Simulation summary

a-In–Ga–Zn–O with cation ratio In:Ga:Zn = 1:3:6, O atom (bonded to 1 In, 1 Ga and 2 Zn at 2.01 to 2.19 Å), defect-free, quenched sample 2 / DFT-r2SCAN (remark: such values missed their lab check; a learned potential made the glass; the sign means little, as η is near 1) / quadrupole coupling C_Q of ¹⁷O 2.68 MHz / field-gradient asymmetry η 0.92